Simulation summary

Calculations on cubic TaNiSi [F-43m] (at 20 GPa) with MACE-MPA-0 (machine-learned potential) yield a volume per atom of 14 A^3/atom. Calculations on CaScGa [P63/mmc] with GGA-PBEsol yield a N(E) within ~0.2 eV of EF of 0.267 states/eV per atom. With GGA-PBEsol, we obtain for orthorhombic PbZn3SeTe3 [Pmm2] a softest optical mode frequency at q = 0 (negative if unstable) of 19.92 cm⁻¹, an average electronic part of the relative permittivity of 9.422 and a directionally averaged long-wavelength refractive index of 3.070. Calculations on BiSb3Te6 [Pm] with rVV10 yield a volume per atom of 35 A^3/atom. Calculations on stannite Ag2CdGeSe4 [I-42m] with GGA-PBEsol (remark: without LO-TO splitting) yield a highest-frequency Γ mode without LO–TO splitting of 261 cm⁻¹. With HSE, we obtain for CaMg2Ag4 [I4/mmm] a formation energy per atom of -0.2 eV/atom. With HSE12s, we obtain for tetragonal Y4SbS3 [I4/mmm] a computed band gap of 0.0 eV. Calculations on tetragonal CoAuIn4 [P4/mmm] with optB88-vdW yield a volume per atom of 22 A^3/atom. Calculations on orthorhombic Ti2InB2 [Cmmm] with r²SCAN+SOC yield a formation energy per atom of -0.7 eV/atom. With r²SCAN, we obtain for tetragonal MgPt5As [P4/mmm] a formation energy per atom of -0.5 eV/atom. With GGA-PBEsol, we obtain for NbAuAl2 [P4/mmm] (-2% biaxial strain in the (100) plane) a N(E) within ~0.2 eV of EF of 0.384 states/eV per atom, a Fermi velocity averaged over the Fermi surface of 4.572 10⁵ m/s, an E_strain of 9.366 meV per atom and a mean in-plane normal stress in the tension-positive convention of -4.688 GPa. With PET-OMat-S (machine-learned potential), we obtain for rhombohedral SrAl2Zn2Ga2 [R-3m] a second-order elastic constant C44 of 21.49 GPa, a ν (Hill average) of 0.343, a vL (polycrystal) of 3.646 km s⁻¹, a vt (polycrystal) of 1.781 km s⁻¹ and a Debye temperature ΘD from the average sound velocity of 217.3 K. Calculations on MgSiPAs [I212121] with BEEF-vdW yield a softest optical mode frequency at q = 0 (negative if unstable) of 98.37 cm⁻¹. With TM, we obtain for WNbSiN [Pmm2] a N(E) within ~0.2 eV of EF of 0.378 states/eV per atom, a Fermi velocity averaged over the Fermi surface of 4.791 10⁵ m/s, an isotropically averaged Drude plasma energy of 4.512 eV and a direction-averaged ρλ of 14.82 10⁻¹⁶ Ω m². Calculations on rhombohedral ScSnSbTe4 [R3m] with rVV10 yield an incompressibility of 37 GPa. With r²SCAN, we obtain for tetragonal Au4Ag3 [I4/mmm] a softest optical mode frequency at q = 0 (negative if unstable) of 35.85 cm⁻¹.